{"compound": "Ba3PbS4", "space_group": "I4/mmm", "method": "r²SCAN with spin-orbit coupling", "r²SCAN spin-splitting energy ΔE at the VBM [meV]": 0.000, "αR (VBM, r2SCAN) [eV Å]": 0.00, "CBM spin splitting (r2SCAN) [meV]": 0.000, "Rashba parameter at the conduction band minimum (r2SCAN) [eV Å]": 0.00, "valley splitting Δv of the valence band edge at the r²SCAN level [meV]": 0.000}
{"compound": "LiYPdSn", "space_group": "F-43m", "method": "r²SCAN with spin-orbit coupling", "r²SCAN spin-splitting energy ΔE at the VBM [meV]": 10, "CBM spin splitting (r2SCAN) [meV]": 2, "valley splitting Δv of the valence band edge at the r²SCAN level [meV]": 10}
{"compound": "Ba2PdTiO6", "space_group": "Fm-3m", "method": "r²SCAN with spin-orbit coupling", "r²SCAN spin-splitting energy ΔE at the VBM [meV]": 0.000, "αR (VBM, r2SCAN) [eV Å]": 0.00, "CBM spin splitting (r2SCAN) [meV]": 0.000, "Rashba parameter at the conduction band minimum (r2SCAN) [eV Å]": 0.00, "valley splitting Δv of the valence band edge at the r²SCAN level [meV]": 0.000}
{"compound": "GaSn2TaO8", "space_group": "P2", "method": "r²SCAN with spin-orbit coupling", "r²SCAN spin-splitting energy ΔE at the VBM [meV]": 3, "αR (VBM, r2SCAN) [eV Å]": 0.01, "CBM spin splitting (r2SCAN) [meV]": 0.000, "Rashba parameter at the conduction band minimum (r2SCAN) [eV Å]": 0.03, "valley splitting Δv of the valence band edge at the r²SCAN level [meV]": 0.000}
{"compound": "RbLu2F7", "space_group": "Cmmm", "method": "r²SCAN with spin-orbit coupling", "r²SCAN spin-splitting energy ΔE at the VBM [meV]": 0.000, "αR (VBM, r2SCAN) [eV Å]": 0.00, "CBM spin splitting (r2SCAN) [meV]": 0.000, "Rashba parameter at the conduction band minimum (r2SCAN) [eV Å]": 0.00, "valley splitting Δv of the valence band edge at the r²SCAN level [meV]": 0.000}
{"compound": "ordered WSe1.5S0.5", "space_group": "P-6m2", "method": "r²SCAN with spin-orbit coupling", "r²SCAN spin-splitting energy ΔE at the VBM [meV]": 463, "CBM spin splitting (r2SCAN) [meV]": 62, "valley splitting Δv of the valence band edge at the r²SCAN level [meV]": 463}
{"compound": "WMoTe4", "space_group": "P-6m2", "method": "r²SCAN with spin-orbit coupling", "r²SCAN spin-splitting energy ΔE at the VBM [meV]": 507, "CBM spin splitting (r2SCAN) [meV]": 71, "valley splitting Δv of the valence band edge at the r²SCAN level [meV]": 507}
{"compound": "Ga2Sb2Te5", "space_group": "P3m1", "method": "r²SCAN with spin-orbit coupling", "r²SCAN spin-splitting energy ΔE at the VBM [meV]": 0.000, "αR (VBM, r2SCAN) [eV Å]": 0.19, "uniaxial share of the spin texture around the valence band maximum, calculated with r2SCAN [%]": 50, "overall proportion of VBM spin polarization along one axis from r2SCAN [%]": 50, "CBM spin splitting (r2SCAN) [meV]": 0.000}
{"compound": "LiAgSn2Te3", "space_group": "R3m", "method": "r²SCAN with spin-orbit coupling", "r²SCAN spin-splitting energy ΔE at the VBM [meV]": 18, "αR (VBM, r2SCAN) [eV Å]": 0.58, "uniaxial share of the spin texture around the valence band maximum, calculated with r2SCAN [%]": 50, "overall proportion of VBM spin polarization along one axis from r2SCAN [%]": 50, "CBM spin splitting (r2SCAN) [meV]": 14}
{"compound": "cubic cesium silver antimony chloride", "method": "r²SCAN with spin-orbit coupling", "r²SCAN spin-splitting energy ΔE at the VBM [meV]": 0.000, "αR (VBM, r2SCAN) [eV Å]": 0.00, "CBM spin splitting (r2SCAN) [meV]": 0.000, "Rashba parameter at the conduction band minimum (r2SCAN) [eV Å]": 0.00, "valley splitting Δv of the valence band edge at the r²SCAN level [meV]": 0.000}
{"compound": "lead metavanadate", "space_group": "P-3", "method": "r²SCAN with spin-orbit coupling", "r²SCAN spin-splitting energy ΔE at the VBM [meV]": 0.000, "αR (VBM, r2SCAN) [eV Å]": 0.00, "CBM spin splitting (r2SCAN) [meV]": 0.000, "Rashba parameter at the conduction band minimum (r2SCAN) [eV Å]": 0.00, "valley splitting Δv of the valence band edge at the r²SCAN level [meV]": 0.000}
{"compound": "PbTeI6", "space_group": "R3", "method": "r²SCAN with spin-orbit coupling", "r²SCAN spin-splitting energy ΔE at the VBM [meV]": 132, "CBM spin splitting (r2SCAN) [meV]": 34, "Rashba parameter at the conduction band minimum (r2SCAN) [eV Å]": 0.17, "fraction of the CBM spin texture along a single axis (r2SCAN) [%]": 78, "overall single-axis fraction of the CBM spin texture (r2SCAN) [%]": 43}
{"compound": "CaLa2GeCl4", "space_group": "P-3m1", "method": "r²SCAN with spin-orbit coupling", "r²SCAN spin-splitting energy ΔE at the VBM [meV]": 0.000, "αR (VBM, r2SCAN) [eV Å]": 0.00, "CBM spin splitting (r2SCAN) [meV]": 0.000, "Rashba parameter at the conduction band minimum (r2SCAN) [eV Å]": 0.00, "valley splitting Δv of the valence band edge at the r²SCAN level [meV]": 0.000}
{"compound": "Rb2Hg3Se4", "space_group": "P-1", "method": "r²SCAN with spin-orbit coupling", "r²SCAN spin-splitting energy ΔE at the VBM [meV]": 0.000, "αR (VBM, r2SCAN) [eV Å]": 0.00, "CBM spin splitting (r2SCAN) [meV]": 0.000, "Rashba parameter at the conduction band minimum (r2SCAN) [eV Å]": 0.00, "valley splitting Δv of the valence band edge at the r²SCAN level [meV]": 0.000}
{"compound": "Bi2S2AtI", "space_group": "Pmm2", "method": "r²SCAN with spin-orbit coupling", "r²SCAN spin-splitting energy ΔE at the VBM [meV]": 348, "CBM spin splitting (r2SCAN) [meV]": 84, "valley splitting Δv of the valence band edge at the r²SCAN level [meV]": 348}
{"compound": "HgZn2S3", "space_group": "Cmc2_1", "method": "r²SCAN with spin-orbit coupling", "r²SCAN spin-splitting energy ΔE at the VBM [meV]": 1, "αR (VBM, r2SCAN) [eV Å]": 0.07, "uniaxial share of the spin texture around the valence band maximum, calculated with r2SCAN [%]": 54, "overall proportion of VBM spin polarization along one axis from r2SCAN [%]": 53, "CBM spin splitting (r2SCAN) [meV]": 0.000}
{"compound": "TaNS", "space_group": "Pmmn", "method": "r²SCAN with spin-orbit coupling", "r²SCAN spin-splitting energy ΔE at the VBM [meV]": 0.000, "αR (VBM, r2SCAN) [eV Å]": 0.00, "CBM spin splitting (r2SCAN) [meV]": 0.000, "Rashba parameter at the conduction band minimum (r2SCAN) [eV Å]": 0.00, "valley splitting Δv of the valence band edge at the r²SCAN level [meV]": 0.000}
{"compound": "Na3AuO", "space_group": "Pm-3m", "method": "r²SCAN with spin-orbit coupling", "r²SCAN spin-splitting energy ΔE at the VBM [meV]": 0.000, "αR (VBM, r2SCAN) [eV Å]": 0.00, "CBM spin splitting (r2SCAN) [meV]": 0.000, "Rashba parameter at the conduction band minimum (r2SCAN) [eV Å]": 0.00, "valley splitting Δv of the valence band edge at the r²SCAN level [meV]": 0.000}
{"compound": "Sn2(BO3)Cl", "space_group": "P321", "method": "r²SCAN with spin-orbit coupling", "r²SCAN spin-splitting energy ΔE at the VBM [meV]": 12, "αR (VBM, r2SCAN) [eV Å]": 0.08, "uniaxial share of the spin texture around the valence band maximum, calculated with r2SCAN [%]": 95, "overall proportion of VBM spin polarization along one axis from r2SCAN [%]": 34, "CBM spin splitting (r2SCAN) [meV]": 36}
{"compound": "ordered W0.5Mo0.5S2", "space_group": "P-6m2", "method": "r²SCAN with spin-orbit coupling", "r²SCAN spin-splitting energy ΔE at the VBM [meV]": 0.000, "αR (VBM, r2SCAN) [eV Å]": 0.00, "CBM spin splitting (r2SCAN) [meV]": 3, "valley splitting Δv of the valence band edge at the r²SCAN level [meV]": 0.000}
{"compound": "Hf2Ge2Te5Se", "space_group": "Cm", "method": "r²SCAN with spin-orbit coupling", "r²SCAN spin-splitting energy ΔE at the VBM [meV]": 3, "αR (VBM, r2SCAN) [eV Å]": 0.16, "uniaxial share of the spin texture around the valence band maximum, calculated with r2SCAN [%]": 96, "overall proportion of VBM spin polarization along one axis from r2SCAN [%]": 91, "CBM spin splitting (r2SCAN) [meV]": 0.000}
{"compound": "Lu2GeTe4", "space_group": "Fd-3m", "method": "r²SCAN with spin-orbit coupling", "r²SCAN spin-splitting energy ΔE at the VBM [meV]": 0.000, "αR (VBM, r2SCAN) [eV Å]": 0.00, "CBM spin splitting (r2SCAN) [meV]": 0.000, "Rashba parameter at the conduction band minimum (r2SCAN) [eV Å]": 0.00, "valley splitting Δv of the valence band edge at the r²SCAN level [meV]": 0.000}
{"compound": "Rb3HfAsS2", "space_group": "Cm", "method": "r²SCAN with spin-orbit coupling", "r²SCAN spin-splitting energy ΔE at the VBM [meV]": 66, "αR (VBM, r2SCAN) [eV Å]": 0.88, "uniaxial share of the spin texture around the valence band maximum, calculated with r2SCAN [%]": 100, "CBM spin splitting (r2SCAN) [meV]": 1, "Rashba parameter at the conduction band minimum (r2SCAN) [eV Å]": 0.06}
{"compound": "TlGe2I5", "space_group": "I4/mcm", "method": "r²SCAN with spin-orbit coupling", "r²SCAN spin-splitting energy ΔE at the VBM [meV]": 0.000, "αR (VBM, r2SCAN) [eV Å]": 0.00, "CBM spin splitting (r2SCAN) [meV]": 0.000, "Rashba parameter at the conduction band minimum (r2SCAN) [eV Å]": 0.00, "valley splitting Δv of the valence band edge at the r²SCAN level [meV]": 0.000}
{"compound": "Tl3OBr", "space_group": "P6_3/mmc", "method": "r²SCAN with spin-orbit coupling", "r²SCAN spin-splitting energy ΔE at the VBM [meV]": 0.000, "αR (VBM, r2SCAN) [eV Å]": 0.00, "CBM spin splitting (r2SCAN) [meV]": 0.000, "Rashba parameter at the conduction band minimum (r2SCAN) [eV Å]": 0.00, "valley splitting Δv of the valence band edge at the r²SCAN level [meV]": 0.000}
{"compound": "Pb2AlTaO6", "space_group": "Fm-3m", "method": "r²SCAN with spin-orbit coupling", "r²SCAN spin-splitting energy ΔE at the VBM [meV]": 0.000, "αR (VBM, r2SCAN) [eV Å]": 0.00, "CBM spin splitting (r2SCAN) [meV]": 0.000, "Rashba parameter at the conduction band minimum (r2SCAN) [eV Å]": 0.00, "valley splitting Δv of the valence band edge at the r²SCAN level [meV]": 0.000}
{"compound": "InBr3", "space_group": "C2/m", "method": "r²SCAN with spin-orbit coupling", "r²SCAN spin-splitting energy ΔE at the VBM [meV]": 0.000, "αR (VBM, r2SCAN) [eV Å]": 0.00, "CBM spin splitting (r2SCAN) [meV]": 0.000, "Rashba parameter at the conduction band minimum (r2SCAN) [eV Å]": 0.00, "valley splitting Δv of the valence band edge at the r²SCAN level [meV]": 0.000}
{"compound": "CsAu", "space_group": "Pm-3m", "method": "r²SCAN with spin-orbit coupling", "r²SCAN spin-splitting energy ΔE at the VBM [meV]": 0.000, "αR (VBM, r2SCAN) [eV Å]": 0.00, "CBM spin splitting (r2SCAN) [meV]": 0.000, "Rashba parameter at the conduction band minimum (r2SCAN) [eV Å]": 0.00, "valley splitting Δv of the valence band edge at the r²SCAN level [meV]": 0.000}
{"compound": "InSnSeCl", "space_group": "Pmn2_1", "method": "r²SCAN with spin-orbit coupling", "r²SCAN spin-splitting energy ΔE at the VBM [meV]": 9, "CBM spin splitting (r2SCAN) [meV]": 23, "valley splitting Δv of the valence band edge at the r²SCAN level [meV]": 0.000}